Simulation summary

At the PBE0-D3(BJ)/SMD//B3LYP-D4 level, the H₂F₃⁻-induced splitting of the Si–N bond of the water-solvated silicon nitride cluster Si(NH₂)₂F-NHSiH₃ (extra explicit waters: 3, etchant: 1 M, mechanism: associative) (remark: this method missed its lab check; the change with temperature is unreliable; probably overstates the barrier, as another protonated group would leave first; ωB97M-V's Si-N barriers are far below those from measured etch rates) shows a log10 of the Eyring rate constant per bond (s⁻¹) at 80 °C and 1 M etchant of 5.6.
According to HSE06 on r2SCAN geometries, an O atom (bonded to 2 In and 1 Zn; to 2 In and 2 Zn without the defect; 2.37 Å from the defect) at an O vacancy (charge 0; the missing O was bonded to 1 In, 1 Ga and 2 Zn; nearest metals Zn at 1.7 Å, In at 1.7 Å, Ga at 2.0 Å, Zn at 2.4 Å and Zn at 3.5 Å) in amorphous In-Ga-Zn-O (In:Ga:Zn = 2:1:3) (remark: such values missed their lab check; a learned potential made the glass; it may ionize in a larger cell; includes a lasting rearrangement of the glass) has a nuclear quadrupole coupling constant C_Q of ¹⁷O of 2.59 MHz.
At the DFT-LDA level, polar orthorhombic (Pca21) HfO2 with Ce on 6.25% of the cation sites ((001) film at -1% biaxial strain, one quasi-random Hf30Ce2O64 cell, uniform polarization reversal through the tetragonal structure) (remark: the same calculation in r2SCAN+rVV10 missed its lab check; real films switch at far lower fields) shows an intrinsic coercive field for forward switching, from the steepest slope of the energy path of 16.5 MV/cm and an ideal coercive field from the steepest point of the switching energy profile, backward of 15.8 MV/cm.
According to DFT-LDA, wurtzite Al₀.₆₇Sc₀.₃₃N doped with 16.7% Y on the cation sites ((0001) film, in-plane biaxial strain -2%, a single quasi-random Al₂₄Sc₁₆Y₈N₄₈ configuration) (remark: the same calculation in r2SCAN+rVV10 missed its lab check) has a thickness-mode electromechanical coupling coefficient kt² of 22.9 %.